DFT results

Si: silicon with 3 N and 1 Si added, in charge state +1, structure 004d60 / PBEsol / energy from the start -0.89 eV